{"compound": "monoclinic zirconium(IV) oxide", "system": "O(i) defect, charge -1, spin 1/2, about C1 symmetry, nucleus: Zr with 8 O at 2.07 to 2.36 Å, 2.21 Å from the atom with the most spin", "method": "PBEsol on HSE06 geometries", "remark": "this charge is never the stable one", "quadrupolar coupling constant of ⁹¹Zr [MHz]": 15.6, "N↑ − N↓ in the atom's Voronoi cell [electrons]": -0.010}